Calculated properties

Within HSE06, a bismuth-for-tellurium substitution (site 3 of 7) in ordered Hg0.125Zn0.875Se0.125Te0.875 (space group Pm) (substitution level 1/14) (remark: doubtful) is found to have a theoretical largest energy gap near the Fermi level of 0.829 eV, a net spin magnetic moment per cell of 0.000 μ_B and a highest spin magnetic moment among all atomic sites of 0.000 μ_B.

Within r²SCAN, Ti3Nb (space group Amm2) is found to have a formation enthalpy of 0.06 eV/atom.

YPdSn (space group P31m) was studied in rev-vdW-DF2, where its DOS within ~0.4 eV of E_F equals 0.424 states/eV per atom.

Within LDA, the (100) PtPd8Zn2 surface (space group C2/m) (film thickness 6.7 Å) is found to have a theoretical E_gap of 0.00 eV.

Ge substituting for Pt in Pt3Al (space group Pm-3m) (1 in 24) was studied in r²SCAN, where its substitutional energy equals -0.36 eV.

the (010) Sr2Cu surface (space group C2/m) (film thickness 4.3 Å) was studied in vdW-DF3-opt2, where its WF equals 2.79 eV.

Pd5Au2Te (space group C2/m) was studied in HSE06, where its DOS within ~0.4 eV of E_F equals 0.429 states/eV per atom.

Within PBEsol, Pb substituting for In in L12 Pt3In (space group Pm-3m) (12.5% Pb) is found to have a DOS within ~0.4 eV of E_F of 0.658 states/eV per atom.

Within r²SCAN, the neutral fluorine self-interstitial in RbNaHgF6 (space group P312) (simulation box of 27 atoms) (remark: doubtful: the average over energy may be far from the value at the Fermi level itself, and can even change the other way) is found to have a DOS within ~0.4 eV of E_F of 0.468 states/eV per atom.

A calcium-for-sodium substitution in Cs2NaYbCl6 (space group Fm-3m) (substitution level 1/4) was studied in PBEsol (remark: doubtful), where its DOS within ~0.4 eV of E_F equals 1.868 states/eV per atom.

the (11-20) Ti3CoS6 surface (space group R-3) (film thickness 11.5 Å) was studied in PBEsol, where its surface energy equals 0.80 J/m^2.

Within r²SCAN, a neutral tellurium-on-mercury antisite in RbHg2InTe4 (space group I222) (vs. pure elements, 32 atoms/cell) (remark: doubtful: it includes the strain energy of another functional's geometry) is found to have an E_form of 1.17 eV.

Within r²SCAN, Al substituting for Ge in InGeO3 (space group P-31m) (1 in 6) is found to have an a-axis length of 5.341 Å, a lattice parameter c of 5.956 Å, an average nearest-neighbor distance at the 3-coordinate dopant site of 1.738 Å and a ΔV_atom/V_atom of 0.432 %.

Within SevenNet-0+D3(BJ) (machine-learned potential), a carbon-for-nitrogen substitution (next to 4 Sc and 2 Y) in YSc6InN8 (space group C2/m) (substitution level 1/16) is found to have a substitutional energy of 3.59 eV.

Al2V2O7 (space group C2/c) was studied in HISS, where its highest spin magnetic moment among all atomic sites equals 0.813 μ_B.

InCdTiCl6 (space group P312) was studied in r²SCAN, where its theoretical E_gap equals 0.56 eV.

Within PBEsol, a scandium-for-iridium substitution in IrGe4 (space group P3121) (substitution level 1/6) is found to have a substitutional energy of 1.69 eV.

A neutral vacancy on the silicon sublattice (site 1 of 5) in Ge6Si5C (space group Pm) (simulation box of 72 atoms) was studied in GFN1-xTB (tight binding) (remark: doubtful: a label or description may not fit the structure that was computed), where its DOS within ~0.4 eV of E_F equals 0.204 states/eV per atom.

An arsenic-for-vanadium substitution in A15 V3Ge (space group Pm-3n) (substitution level 1/24) was studied in HSE06, where its DOS within ~0.4 eV of E_F equals 0.563 states/eV per atom.

Within HSE06, a neutral O vacancy (site 2 of 2) in TiBiAl2O6 (space group R3) (40-atom cell) is found to have a net spin magnetic moment per cell of 4 μ_B and a highest spin magnetic moment among all atomic sites of 0.780 μ_B.

A free-standing 2D crystal of magnesium iodide (space group P3m1) (1 layer thick) was studied in PBEsol+D3(BJ), where its EA equals 2.62 eV.

Experimentally, Fe8N (I4/mmm) has a saturation moment per atom of 2.58 μB (α'', body-centred tetragonal, per Fe atom). alpha″-Fe8N was studied in PBEsol, where its magnetic moment per atom equals 2.02 μ_B/atom.

A tin-for-bismuth substitution in a sheet of CuZnBi (substitution level 1/8) was studied in LDA (remark: doubtful), where its DOS within ~0.4 eV of E_F equals 0.277 states/eV per atom.

Within PBEsol, a bromine-for-fluorine substitution in RbCuFCl2 (space group I4/mcm) (substitution level 1/6) is found to have a DOS within ~0.4 eV of E_F of 0.209 states/eV per atom.